crystal  symmetry  case  theory  remark  lowest eigenvalue of the saddle-point elastic dipole tensor relative to the orientation-averaged ground state (positive for lattice expansion) [eV]  second-largest eigenvalue of the migration dipole tensor P_sad − ⟨Pgs⟩, ground state averaged over its orientations, positive sign for dilation [eV]  largest eigenvalue of ΔPij = Pij(saddle) − ⟨Pij(ground state)⟩ averaged over orientations (positive for lattice expansion) [eV]
WC-type tantalum nitride  -  Pd–vacancy pair moving on the Ta sublattice, path: the lowest for long-range travel within one plane  r2SCAN  a rival form or path lies close; not checked against measurements  2.2  3.8  14.2
boron nitride (BN)  No. 216  diffusion of interstitial Si, path: the lowest for long-range travel, charge 0  HSE06  not checked against measurements  -35.1  -4.4  59.3
rhombohedral lanthanum aluminate  -  diffusion of interstitial S, path: the lowest for long-range travel along one line, charge +2  r2SCAN  rough, as the host's stress is far from linear; a rival form or path lies close; an unconfirmed saddle; not checked against measurements  0.3  2.3  13.2
monoclinic ZrO2  P21/c  Pd migration by the interstitial mechanism, path: the lowest for long-range travel within one plane, charge +2  PBEsol  not checked against measurements  -3.8  11.3  28.8
cassiterite (tin dioxide)  -  diffusion of interstitial Br, path: the lowest for long-range travel along one line, charge +1  r2SCAN  a rival form or path lies close; not checked against measurements  -15.8  -9.0  16.2
rock-salt zirconium nitride  -  Cu–vacancy pair moving on the Zr sublattice, path: the lowest for long-range travel  PBEsol  not checked against measurements  -5.3  2.2  13.9